Relaxed structures from a DFT study of a Ga vacancy near the interface of SiO2 on the polar faces of Al0.25Ga0.75N

They can include metastable forms and reference structures, such as a clean host or a free molecule. Learned potentials proposed many of the starting structures, and made any amorphous part.

A periodic cell (Al20Ga58H6N75O73Si33, charge +3), relaxed in r2SCAN:
265
Lattice="11.4786 0 0 -0.4415 11.4701 0 0.8757 -0.6175 24.9292" pbc="T T T"
N 8.505 7.14 0.495
N 2.326 8.835 0.463
N 4.588 11.051 0.569
N 9.41 4.174 0.71
N 3.301 5.739 0.746
N 0.16 6.458 0.725
N 5.413 7.929 0.666
N 1.052 3.422 0.847
N 6.244 4.917 0.775
N 10.798 9.523 0.843
N 1.881 0.43 0.859
N 10.403 1.193 0.927
N 7.235 1.952 0.854
N 4.134 2.708 0.948
N 7.784 10.31 0.967
Ga 6.745 0.145 1.209
Ga 7.209 8.436 1.22
Ga 4.105 9.288 1.217
Ga 3.734 0.862 1.282
Ga 11.166 4.712 1.341
Ga 8.033 5.404 1.281
Ga 1.919 7.042 1.274
Ga 10.283 7.692 1.253
Al 1.089 10.069 1.257
Al 9.582 10.887 1.286
Al 0.625 1.691 1.444
Ga 9.026 2.417 1.402
Ga 2.798 3.996 1.427
Al 5.019 6.19 1.392
Ga 5.901 3.195 1.495
N 7.176 8.494 3.213
N 1.139 9.988 3.196
N 9.526 10.831 3.243
N 6.777 0.126 3.263
N 3.743 0.861 3.276
N 0.657 1.673 3.316
N 11.177 4.71 3.297
N 8.037 5.492 3.298
N 5.03 6.261 3.318
N 1.973 7.027 3.278
N 10.242 7.733 3.266
N 4.162 9.218 3.268
Ga 7.713 10.312 3.283
N 8.984 2.434 3.355
N 5.914 3.218 3.414
N 2.828 4.02 3.368
Ga 10.822 9.508 3.818
Ga 1.964 0.338 3.853
Ga 10.352 1.165 3.873
Ga 7.223 1.899 3.933
Ga 4.124 2.663 3.933
Ga 1.048 3.467 3.94
Ga 9.401 4.244 3.93
Al 6.319 4.984 3.929
Al 3.275 5.772 3.916
Ga 0.162 6.499 3.885
Ga 8.471 7.276 3.943
Al 5.504 8.009 3.899
Al 2.42 8.762 3.883
Ga 4.588 11.029 3.882
N 1.923 0.334 5.81
N 10.325 1.158 5.824
N 6.307 4.952 5.823
N 3.256 5.789 5.823
N 2.504 8.728 5.817
N 10.823 9.506 5.781
N 7.206 1.855 5.88
N 4.106 2.643 5.881
N 0.997 3.486 5.876
N 9.421 4.269 5.883
N 0.132 6.503 5.866
N 5.716 8.019 5.943
N 4.604 11.005 5.864
N 8.24 7.385 6.005
Al 1.927 6.993 6.436
Ga 3.647 0.857 6.484
Ga 0.659 1.68 6.476
Ga 8.984 2.438 6.465
Ga 5.865 3.211 6.502
Ga 2.789 3.983 6.471
Al 11.172 4.73 6.469
Ga 10.241 7.794 6.499
N 7.154 8.383 6.537
Al 4.241 9.256 6.502
Ga 1.155 10.009 6.469
Ga 9.819 10.897 6.523
Al 6.504 0.34 6.592
Ga 8.015 5.459 6.561
Ga 5.04 6.216 6.559
N 7.128 8.386 8.128
N 11.181 4.663 8.344
N 1.927 6.951 8.322
N 9.448 10.754 8.339
N 6.753 0.089 8.369
N 3.671 0.866 8.425
N 0.646 1.562 8.408
N 8.979 2.372 8.368
N 5.861 3.194 8.443
N 2.807 3.903 8.397
N 10.273 7.768 8.412
N 4.183 9.217 8.381
N 1.075 10.076 8.421
N 8.019 5.395 8.485
N 5.048 6.198 8.521
Ga 7.656 10.219 8.872
Ga 10.307 1.113 9.003
Al 4.107 2.658 8.968
Ga 9.429 4.15 9.043
Ga 0.128 6.453 8.962
Ga 8.518 7.186 9.049
Ga 2.377 8.729 8.961
Al 1.957 0.355 9.08
Ga 7.224 1.919 9.06
Ga 1.028 3.385 9.059
Ga 3.247 5.666 9.073
Al 5.4 7.957 9.11
Ga 10.8 9.51 9.125
Ga 4.526 11.018 9.076
Al 6.309 4.911 9.178
N 4.084 2.708 10.791
N 7.685 10.23 10.792
N 10.291 1.085 10.881
N 9.432 4.077 10.939
N 0.141 6.481 10.872
N 2.353 8.661 10.884
N 2 0.377 11.01
N 7.253 1.889 10.979
N 0.982 3.289 10.99
N 3.184 5.703 11.041
N 8.507 7.228 10.971
N 4.523 11.007 11.022
N 6.311 4.897 11.113
N 5.348 8.057 11.083
N 10.828 9.568 11.085
Al 1.855 6.932 11.273
Ga 6.804 0.066 11.474
Ga 11.193 4.657 11.549
Ga 3.813 0.999 11.583
Al 0.55 1.516 11.578
Al 9.019 2.346 11.578
Ga 5.812 3.054 11.62
Ga 7.205 8.51 11.649
Ga 1.19 10.049 11.645
Ga 9.411 10.798 11.559
Ga 2.74 3.866 11.682
Ga 8.156 5.391 11.662
Ga 10.301 7.719 11.736
Al 3.941 9.317 11.671
Ga 4.97 6.192 11.807
O 5.049 1.936 13.039
O 2.646 9.786 13.107
O 6.964 -0.117 13.231
O 11.715 0.904 13.176
H 2.792 3.727 13.194
O 9.314 2.097 13.254
O 11.438 5.171 13.262
O 8.751 5.314 13.347
H 10.438 7.845 13.252
O 7.548 8.882 13.397
O 4.996 6.053 13.618
O 9.092 10.998 13.682
Si 10.304 1.051 13.969
Si 7.504 10.365 14.017
Si 10.125 5.254 14.195
O 3.246 7.7 14.54
Si 5.205 2.265 14.661
O 6.385 3.409 14.728
Si 2.993 9.285 14.688
Si 4.122 6.371 14.946
O 4.399 10.033 14.88
O 3.738 2.714 15.16
O 10.162 3.972 15.165
O 2.994 5.225 15.204
O 10.136 6.55 15.191
O 5.641 0.999 15.544
O 10.628 1.434 15.495
O 6.922 10.441 15.527
O 1.153 3.223 15.652
Si 2.68 3.753 15.818
O 7.767 5.605 15.85
O 1.904 9.552 15.843
Si 5.378 10.896 15.846
Si 11.068 2.945 15.997
Si 7.117 4.097 16.03
O 5.014 6.63 16.308
Si 8.959 6.677 16.282
O 8.656 8.278 16.502
O 8.121 3.033 16.715
O 10.933 9.669 16.658
O 5.894 4.309 17.078
Si 0.975 9.405 17.189
O 4.882 10.558 17.334
O 2.935 3.816 17.387
Si 9.481 9.401 17.353
O 10.61 3.084 17.552
Si 5.565 5.797 17.633
O 8.609 10.748 17.619
O 9.459 6.19 17.743
O 1.088 7.943 17.923
Si 9.053 2.988 18.056
O 1.436 10.542 18.273
O 6.902 6.297 18.457
Si 3.116 4.632 18.748
O 4.368 5.665 18.699
O 8.872 1.607 18.85
Si 5.368 -0.447 18.886
Si 8.467 0.058 18.94
Si 8.405 5.792 18.911
O 9.879 8.926 18.861
O 1.812 5.553 19.018
O 6.894 -0.056 19.148
O 4.477 0.897 19.102
O 8.555 4.18 19.053
Si 1.377 7.083 19.293
Si 1.687 -0.356 19.793
O 3.406 3.45 19.801
O 4.454 9.742 19.786
O 2.098 1.196 19.99
Si 3.585 1.871 20.065
O 2.594 7.83 20.056
Si 9.939 9.862 20.193
O 11.199 10.864 20.242
O 8.876 6.51 20.283
O 11.558 6.944 20.28
O 8.655 10.822 20.264
Si 3.276 9.132 20.716
O 2.165 10.3 20.852
Si 10.156 7.157 21.035
O 9.972 8.744 21.354
O 4.354 1.915 21.494
O 5.838 -0.218 22.05
O 3.676 8.705 22.255
Si 5.271 1.186 22.571
O 10.106 6.473 22.551
O 6.192 8.622 23.121
O 5.348 4.192 23.269
O 11.493 4.278 23.31
O 1.577 7.319 23.257
O 10.159 1.931 23.41
O 6.465 1.956 23.38
O 8.796 4.17 23.428
O 2.746 4.686 23.392
O 7.389 6.239 23.386
O 1.557 0.873 23.471
O 4.658 6.619 23.534
Si 2.728 8.382 23.54
Ga 5.975 10.346 23.467
O 4.157 0.636 23.72
Ga 7.026 3.741 23.718
Ga 1.193 5.587 23.673
Si 8.961 6.682 23.663
O 8.735 8.294 23.684
O 2.006 9.851 23.715
O 7.724 10.876 23.72
Si 10.214 3.482 23.813
Si 6.14 7.224 23.803
O 10.332 10.357 23.819
Ga 11.295 0.638 23.859
Si 4.197 5.083 23.863
Si 2.732 -0.054 24.011
Si 8.849 9.824 24.072
H 1.962 2.816 24.749
H 11.665 8.929 24.746
H 8.081 1.352 24.756
H 5.106 2.141 24.862

A periodic cell (Al20Ga58H6N75O73Si33, charge +2, net moment 1 μB), relaxed in r2SCAN:
265
Lattice="11.4786 0 0 -0.4415 11.4701 0 0.8757 -0.6175 24.9292" pbc="T T T"
N 8.531 7.141 0.494
N 2.337 8.822 0.47
N 4.648 11.048 0.622
N 9.434 4.127 0.704
N 0.197 6.424 0.714
N 5.46 7.917 0.721
N 6.269 4.882 0.784
N 3.334 5.705 0.752
N 1.906 0.401 0.881
N 7.242 1.874 0.902
N 1.067 3.37 0.859
N 10.775 9.543 0.876
N 7.803 10.287 0.885
N 10.392 1.096 0.956
N 4.159 2.685 0.969
Ga 8.067 5.381 1.249
Ga 10.325 7.682 1.217
Ga 4.128 9.283 1.227
Ga 3.764 0.838 1.309
Ga 11.19 4.676 1.328
Ga 1.955 7.019 1.266
Ga 7.271 8.467 1.307
Al 1.081 10.05 1.272
Ga 6.816 0.052 1.373
Ga 9.037 2.363 1.404
Ga 2.813 3.964 1.436
Al 5.055 6.169 1.403
Al 0.614 1.634 1.459
Ga 5.934 3.154 1.513
Al 9.498 10.826 1.465
N 10.328 7.692 3.215
N 1.13 9.971 3.208
N 3.742 0.857 3.296
N 0.635 1.626 3.332
N 11.209 4.667 3.279
N 8.086 5.425 3.261
N 5.062 6.25 3.335
N 2.019 7.01 3.264
N 7.25 8.412 3.308
N 4.167 9.213 3.28
N 6.807 0.045 3.36
N 8.995 2.376 3.356
N 5.939 3.201 3.436
N 2.841 4.007 3.38
N 9.433 10.752 3.366
Ga 10.815 9.474 3.847
Ga 1.963 0.319 3.873
Ga 10.335 1.096 3.929
Ga 4.144 2.657 3.947
Ga 1.064 3.418 3.941
Ga 9.441 4.171 3.905
Al 6.364 4.976 3.918
Al 3.309 5.761 3.917
Ga 0.225 6.451 3.852
Ga 8.618 7.155 3.948
Al 5.518 8.014 3.885
Al 2.417 8.754 3.88
Ga 7.655 10.189 3.929
Ga 4.576 11.031 3.929
Ga 7.234 1.858 3.965
N 1.913 0.327 5.824
N 6.395 5.03 5.816
N 3.32 5.819 5.829
N 0.238 6.422 5.83
N 2.431 8.747 5.812
N 10.746 9.443 5.801
N 10.274 1.039 5.872
N 7.196 1.819 5.905
N 4.134 2.682 5.89
N 1.024 3.426 5.876
N 9.483 4.177 5.855
N 4.546 11.06 5.899
N 5.646 8.242 5.966
N 7.394 10.055 6.034
Al 11.218 4.678 6.436
Ga 8.185 5.508 6.437
Al 1.956 6.998 6.423
Ga 10.253 7.635 6.358
Al 6.662 0.129 6.523
Ga 3.653 0.89 6.488
Ga 0.599 1.606 6.471
Ga 8.98 2.378 6.456
Ga 5.919 3.211 6.486
Ga 2.806 3.989 6.455
Al 4.092 9.355 6.502
Ga 1.04 10.018 6.459
Ga 9.441 10.697 6.476
Ga 5.099 6.269 6.557
N 6.827 8.844 6.642
N 6.97 8.67 8.039
N 11.18 4.686 8.317
N 1.918 6.992 8.315
N 10.248 7.787 8.322
N 6.701 0.172 8.39
N 3.636 0.93 8.435
N 0.628 1.597 8.41
N 8.958 2.406 8.368
N 5.853 3.274 8.432
N 2.801 3.958 8.386
N 8.028 5.484 8.394
N 4.109 9.294 8.383
N 1.03 10.116 8.417
N 9.417 10.784 8.376
N 5.056 6.289 8.51
Al 4.1 2.714 8.948
Ga 0.115 6.479 8.912
Ga 7.627 10.382 8.941
Ga 10.296 1.13 8.974
Ga 7.187 1.966 9.035
Ga 1.025 3.41 9.033
Ga 9.423 4.181 8.994
Ga 3.246 5.715 9.048
Ga 8.561 7.213 9.023
Ga 2.323 8.783 8.951
Al 1.931 0.395 9.063
Al 6.314 4.985 9.127
Al 5.328 8.058 9.106
Ga 10.754 9.551 9.073
Ga 4.505 11.101 9.066
N 4.067 2.765 10.779
N 11.591 6.53 10.83
N 7.65 10.301 10.839
N 10.271 1.135 10.867
N 9.408 4.133 10.899
N 8.472 7.293 10.932
N 2.322 8.709 10.877
N 1.973 0.419 11.002
N 7.23 1.948 10.971
N 0.968 3.336 10.971
N 3.17 5.756 11.02
N 4.495 11.062 11.027
N 6.301 4.963 11.073
N 5.317 8.12 11.075
N 10.798 9.604 11.059
Al 1.831 6.977 11.23
Ga 6.763 0.14 11.499
Al 8.999 2.395 11.548
Ga 11.174 4.703 11.507
Ga 9.396 10.851 11.541
Ga 3.784 1.051 11.559
Al 0.526 1.564 11.557
Ga 5.796 3.112 11.591
Ga 8.137 5.44 11.629
Ga 7.174 8.574 11.641
Ga 1.153 10.092 11.613
Ga 2.722 3.918 11.662
Ga 10.283 7.773 11.701
Al 3.905 9.377 11.668
Ga 4.952 6.244 11.782
O 5.037 1.978 13.02
O 2.642 9.807 13.11
O 11.696 0.958 13.161
O 9.294 2.15 13.23
H 2.775 3.796 13.176
O 11.419 5.212 13.225
H 10.379 7.858 13.223
O 6.941 -0.061 13.254
O 8.734 5.362 13.316
O 7.522 8.925 13.395
O 4.991 6.073 13.596
O 9.075 11.046 13.678
Si 10.281 1.1 13.946
Si 7.49 10.411 14.014
Si 10.11 5.292 14.162
O 3.253 7.717 14.541
Si 5.194 2.285 14.641
O 6.377 3.428 14.716
Si 2.995 9.301 14.681
Si 4.127 6.388 14.932
O 4.401 10.05 14.882
O 3.725 2.732 15.142
O 10.155 4.013 15.139
O 2.999 5.246 15.205
O 10.125 6.58 15.168
O 5.619 1.022 15.539
O 10.609 1.478 15.475
O 6.92 10.475 15.531
O 1.144 3.26 15.639
Si 2.677 3.772 15.809
O 7.766 5.612 15.835
O 1.909 9.557 15.841
Si 5.374 10.921 15.844
Si 11.056 2.983 15.974
Si 7.116 4.105 16.016
O 5.025 6.636 16.295
Si 8.955 6.689 16.269
O 8.651 8.287 16.497
O 10.942 9.666 16.649
O 8.121 3.035 16.692
O 5.901 4.314 17.073
Si 0.982 9.398 17.187
Si 9.488 9.405 17.344
O 4.886 10.571 17.332
O 2.938 3.814 17.378
O 10.603 3.114 17.532
Si 5.57 5.803 17.623
O 8.623 10.756 17.605
O 9.459 6.19 17.725
O 1.089 7.931 17.913
Si 9.048 2.993 18.036
O 1.449 10.53 18.271
O 6.906 6.308 18.443
Si 3.127 4.621 18.744
O 4.373 5.662 18.688
O 8.877 1.61 18.828
O 9.886 8.927 18.847
Si 5.382 -0.457 18.892
Si 8.483 0.057 18.933
Si 8.407 5.795 18.897
O 8.542 4.181 19.031
O 1.824 5.542 19.014
O 6.91 -0.067 19.146
O 4.495 0.888 19.11
Si 1.383 7.073 19.287
Si 1.705 -0.368 19.794
O 3.429 3.437 19.792
O 4.469 9.726 19.782
O 2.113 1.187 19.985
O 2.599 7.828 20.037
Si 3.602 1.858 20.075
Si 9.954 9.852 20.189
O 8.678 10.823 20.25
O 11.218 10.849 20.233
O 8.883 6.499 20.269
O 11.564 6.918 20.268
Si 3.291 9.116 20.72
O 2.188 10.293 20.849
Si 10.164 7.133 21.036
O 9.989 8.72 21.329
O 4.365 1.89 21.504
O 5.826 -0.262 22.089
O 3.68 8.662 22.247
O 10.107 6.443 22.544
Si 5.273 1.153 22.591
O 6.173 8.63 23.201
O 5.384 4.172 23.256
O 11.51 4.258 23.306
O 1.595 7.293 23.26
O 6.47 1.919 23.393
O 10.215 1.886 23.417
O 8.813 4.1 23.422
O 2.789 4.671 23.383
O 7.414 6.226 23.418
O 1.569 0.859 23.523
Si 2.741 8.364 23.547
Ga 6.048 10.373 23.527
O 8.236 -0.578 23.62
O 4.703 6.599 23.573
O 8.747 8.294 23.617
O 4.162 0.633 23.744
Ga 7.05 3.696 23.732
Ga 1.227 5.553 23.673
Si 8.979 6.704 23.671
O 2.029 9.836 23.711
O 10.369 10.305 23.66
Si 10.241 3.436 23.811
Ga 11.304 0.556 23.883
Si 4.239 5.059 23.87
Si 6.178 7.221 23.858
Si 2.747 -0.073 24.041
Si 8.89 9.823 24.027
H 8.069 1.219 24.805
H 1.982 2.739 24.762
H 11.582 9.037 24.785
H 5.132 2.113 24.883

A periodic cell (Al20Ga58H6N75O73Si33, charge +1, net moment 2 μB), relaxed in r2SCAN:
265
Lattice="11.4786 0 0 -0.4415 11.4701 0 0.8757 -0.6175 24.9292" pbc="T T T"
N 2.313 8.827 0.448
N 8.523 7.146 0.475
N 4.63 11.057 0.577
N 9.424 4.136 0.691
N 3.318 5.709 0.733
N 0.184 6.428 0.705
N 5.445 7.924 0.689
N 6.261 4.888 0.762
N 1.89 0.403 0.87
N 10.385 1.11 0.934
N 7.235 1.895 0.87
N 1.057 3.377 0.853
N 10.765 9.546 0.853
N 7.793 10.303 0.85
N 4.151 2.693 0.961
Ga 8.057 5.39 1.247
Ga 10.313 7.688 1.216
Ga 4.108 9.295 1.196
Ga 6.797 0.073 1.327
Ga 3.752 0.845 1.297
Ga 11.177 4.681 1.331
Ga 1.941 7.023 1.263
Ga 7.262 8.477 1.276
Al 1.065 10.054 1.276
Ga 9.027 2.372 1.4
Ga 2.803 3.97 1.434
Al 5.042 6.171 1.379
Al 9.493 10.836 1.435
Al 0.603 1.641 1.458
Ga 5.926 3.165 1.509
N 10.314 7.696 3.205
N 7.236 8.424 3.245
N 4.133 9.232 3.215
N 1.111 9.975 3.203
N 6.777 0.076 3.292
N 3.727 0.864 3.282
N 0.625 1.631 3.327
N 8.985 2.384 3.348
N 11.196 4.673 3.279
N 8.075 5.434 3.251
N 5.045 6.247 3.297
N 2.005 7.013 3.255
N 9.434 10.766 3.324
N 5.93 3.215 3.428
N 2.83 4.011 3.374
Al 5.487 8.028 3.806
Ga 7.638 10.223 3.845
Ga 1.953 0.322 3.873
Ga 10.322 1.098 3.928
Ga 4.136 2.66 3.945
Ga 1.052 3.422 3.944
Ga 9.426 4.181 3.916
Al 6.354 4.99 3.919
Al 3.3 5.765 3.912
Ga 0.208 6.458 3.863
Ga 8.595 7.174 3.942
Al 2.405 8.76 3.873
Ga 10.792 9.479 3.85
Ga 4.567 11.034 3.911
Ga 7.221 1.863 3.959
N 1.911 0.322 5.821
N 6.396 5.043 5.819
N 3.319 5.819 5.821
N 0.23 6.422 5.836
N 5.616 8.281 5.76
N 2.432 8.746 5.806
N 10.725 9.438 5.803
N 7.366 10.088 5.834
N 10.265 1.03 5.866
N 7.19 1.816 5.899
N 4.133 2.678 5.886
N 1.019 3.421 5.877
N 9.475 4.18 5.863
N 4.545 11.058 5.883
Al 11.214 4.675 6.446
Al 1.954 6.995 6.425
Ga 10.231 7.63 6.393
N 6.805 8.872 6.366
Al 6.679 0.103 6.507
Ga 3.659 0.878 6.486
Ga 0.59 1.595 6.471
Ga 8.976 2.374 6.461
Ga 5.921 3.215 6.489
Ga 2.808 3.988 6.455
Ga 8.182 5.521 6.478
Ga 5.109 6.316 6.539
Al 4.122 9.336 6.485
Ga 1.03 10.01 6.456
Ga 9.384 10.68 6.462
N 11.189 4.666 8.326
N 1.929 6.973 8.318
N 6.742 0.117 8.385
N 3.657 0.901 8.437
N 0.634 1.574 8.408
N 8.969 2.385 8.373
N 5.869 3.251 8.437
N 2.811 3.935 8.385
N 8.053 5.467 8.434
N 10.252 7.753 8.357
N 4.165 9.247 8.38
N 1.043 10.094 8.415
N 9.401 10.753 8.373
N 5.067 6.281 8.504
N 7.124 8.488 8.786
Al 4.114 2.692 8.944
Ga 0.117 6.464 8.925
Ga 2.36 8.768 8.935
Ga 10.296 1.096 8.972
Ga 7.201 1.923 9.036
Ga 1.031 3.39 9.033
Ga 9.424 4.168 9.007
Ga 3.269 5.698 9.035
Ga 7.635 10.308 9.041
Al 1.943 0.373 9.055
Al 6.332 4.975 9.13
Ga 8.532 7.23 9.135
Ga 10.753 9.522 9.066
Ga 4.541 11.061 9.06
Al 5.371 8.022 9.231
N 4.081 2.743 10.777
N 0.145 6.499 10.847
N 10.293 1.12 10.871
N 9.424 4.11 10.915
N 2.347 8.698 10.867
N 1.985 0.398 10.998
N 7.245 1.929 10.98
N 0.986 3.314 10.975
N 3.196 5.733 11.015
N 7.684 10.321 10.957
N 4.52 11.037 11.037
N 6.313 4.951 11.088
N 8.546 7.245 11.081
N 10.811 9.584 11.063
Al 1.864 6.962 11.202
N 5.308 8.09 11.203
Ga 3.797 1.024 11.533
Ga 11.189 4.68 11.509
Ga 6.779 0.134 11.555
Al 0.541 1.545 11.56
Al 9.017 2.376 11.557
Ga 5.811 3.1 11.584
Ga 1.161 10.065 11.586
Ga 9.428 10.842 11.57
Ga 2.738 3.902 11.655
Ga 8.158 5.409 11.675
Ga 7.209 8.552 11.7
Al 3.918 9.355 11.702
Ga 4.962 6.218 11.827
Ga 10.338 7.747 11.761
O 5.053 1.973 13.025
O 2.65 9.775 13.118
O 11.707 0.94 13.171
O 9.316 2.134 13.244
H 2.786 3.796 13.173
O 11.384 5.153 13.244
O 6.941 -0.045 13.321
H 10.593 7.878 13.266
O 8.691 5.225 13.381
O 7.519 8.922 13.469
O 4.975 5.995 13.642
O 9.085 11.037 13.741
Si 10.296 1.083 13.965
Si 7.495 10.414 14.061
Si 10.085 5.232 14.188
Si 5.197 2.274 14.642
O 3.269 7.698 14.57
O 6.384 3.406 14.747
Si 3.001 9.281 14.684
O 4.401 10.036 14.896
Si 4.12 6.358 14.964
O 3.727 2.735 15.132
O 10.166 3.998 15.218
O 10.091 6.554 15.158
O 2.97 5.242 15.26
O 10.626 1.455 15.498
O 5.59 1.017 15.563
O 6.914 10.481 15.582
O 1.153 3.228 15.689
Si 2.682 3.751 15.831
O 1.904 9.542 15.837
O 7.746 5.598 15.873
Si 5.362 10.917 15.859
Si 11.067 2.95 16.019
Si 7.115 4.082 16.044
O 5.021 6.608 16.328
Si 8.943 6.673 16.276
O 8.643 8.272 16.511
O 10.934 9.653 16.646
O 8.126 3.019 16.726
O 5.904 4.286 17.109
Si 0.976 9.391 17.177
Si 9.483 9.393 17.347
O 4.852 10.566 17.343
O 2.976 3.768 17.399
O 10.612 3.062 17.58
Si 5.573 5.777 17.649
O 8.631 10.75 17.621
O 9.459 6.177 17.731
O 1.083 7.927 17.911
Si 9.051 2.97 18.069
O 1.439 10.529 18.257
O 6.907 6.289 18.471
O 4.379 5.639 18.719
Si 3.128 4.604 18.752
O 9.884 8.91 18.848
Si 5.364 -0.462 18.899
Si 8.471 0.037 18.948
O 8.859 1.593 18.868
Si 8.414 5.783 18.909
O 1.82 5.531 18.976
O 6.898 -0.091 19.143
O 4.49 0.892 19.124
O 8.557 4.17 19.058
Si 1.382 7.058 19.274
Si 1.688 -0.376 19.781
O 3.397 3.435 19.823
O 4.448 9.723 19.789
O 2.103 1.174 19.985
O 2.602 7.803 20.028
Si 3.587 1.855 20.086
Si 9.95 9.841 20.186
O 11.192 10.865 20.204
O 8.889 6.5 20.275
O 11.569 6.89 20.261
O 8.655 10.787 20.263
Si 3.271 9.102 20.718
O 2.15 10.262 20.833
Si 10.178 7.124 21.037
O 10.026 8.713 21.326
O 4.345 1.894 21.513
O 5.805 -0.257 22.073
O 3.659 8.658 22.245
O 10.113 6.439 22.542
Si 5.262 1.155 22.592
O 5.37 4.169 23.246
O 1.567 7.302 23.246
O 6.171 8.625 23.158
O 11.502 4.26 23.291
O 6.465 1.922 23.379
O 10.208 1.896 23.393
O 8.803 4.1 23.399
O 2.775 4.684 23.358
O 7.411 6.231 23.395
O 1.563 0.871 23.504
O 4.698 6.597 23.547
Si 2.712 8.371 23.545
Ga 6.033 10.366 23.504
O 8.222 -0.579 23.579
O 8.749 8.3 23.588
O 10.358 10.324 23.63
O 4.151 0.637 23.743
Ga 7.04 3.702 23.726
Ga 1.212 5.559 23.671
Si 8.975 6.71 23.66
O 2.01 9.85 23.685
Si 10.231 3.443 23.799
Si 6.17 7.223 23.833
Ga 11.297 0.571 23.872
Si 4.226 5.062 23.855
Si 2.733 -0.066 24.034
Si 8.882 9.833 23.999
H 8.066 1.259 24.773
H 1.969 2.745 24.757
H 11.583 9.028 24.76
H 5.124 2.126 24.876
